Relaxed structures from a DFT study of cleavage through a sheet of Ni on Co sites in the (111) plane of CoSi2 (Fm-3m); fluorite-type structure, 2.05 Ni per nm² or 1 per 4 primitive cells of the plane, neutral cell, cut between atomic planes 1.53 Å apart, with Si outermost on both sides

They can include metastable forms, forms that only their symmetry keeps from distorting, and reference structures, such as a clean host or a free molecule. Many lattices were held, and may come from another functional. Learned potentials proposed many of the starting structures, and made any amorphous part.

A slab (15 Co, 1 Ni and 32 Si atoms), relaxed in r2SCAN with the first 16 atoms held:
48
Lattice="7.5133 0 0 3.7567 6.5068 0 0 0 23.2" pbc="T T F"
Co 3.757 2.168 10.084
Co 7.514 2.168 10.084
Co 5.636 5.422 10.084
Co 9.392 5.422 10.084
Si 1.879 3.253 10.851
Si 5.636 3.253 10.851
Si 3.757 6.506 10.851
Si 7.514 6.506 10.851
Si 3.757 2.168 12.385
Si 7.514 2.168 12.385
Si 5.636 5.422 12.385
Si 9.392 5.422 12.385
Co 1.879 3.253 13.151
Co 5.636 3.253 13.151
Co 3.757 6.506 13.151
Co 7.514 6.506 13.151
Si 1.878 3.253 6.384
Si 5.636 3.253 6.384
Si 3.757 6.506 6.383
Si 7.514 6.505 6.384
Co 1.879 1.084 7.03
Co 5.636 1.084 7.03
Co 3.757 4.337 7.03
Co 7.514 4.337 7.037
Si 3.757 2.168 7.789
Si 7.514 2.168 7.786
Si 5.635 5.422 7.786
Si 9.393 5.422 7.786
Si 1.879 1.084 9.328
Si 5.635 1.084 9.328
Si 3.757 4.337 9.328
Si 7.514 4.337 9.333
Si 1.881 1.085 13.911
Si 5.633 1.085 13.911
Si 3.757 4.335 13.911
Si 7.514 4.337 13.886
Si 3.757 0.014 15.446
Si 1.892 3.245 15.446
Si 5.623 3.245 15.446
Si 3.757 6.506 15.44
Co 1.883 1.086 16.21
Co 5.631 1.086 16.21
Co 3.757 4.332 16.21
Ni 7.514 4.337 16.221
Si 7.514 2.13 16.878
Si 3.757 2.168 16.864
Si 5.603 5.441 16.878
Si 9.425 5.441 16.878

A periodic cell of the crystal with a sheet of the guest (Co15NiSi32), relaxed in r2SCAN with its height free:
{"group": "R-3m", "cell": {"a": 7.513, "c": 36.753}, "sites": [["Co", "3b", 0, 0, 0.5], ["Co", "6c", 0, 0, 0.25], ["Co", "9d", 0, 0.5, 0.5], ["Co", "9e", 0, 0.5, 0], ["Co", "18h", 0.0004, 0.5002, 0.7499], ["Ni", "3a", 0, 0, 0], ["Si", "6c", 0, 0, 0.0634], ["Si", "6c", 0, 0, 0.1872], ["Si", "6c", 0, 0, 0.3124], ["Si", "6c", 0, 0, 0.4374], ["Si", "18h", 0.0001, 0.5001, 0.1874], ["Si", "18h", 0.0002, 0.5001, 0.4375], ["Si", "18h", 0.0002, 0.5001, 0.9372], ["Si", "18h", 0.0037, 0.5019, 0.3124]]}
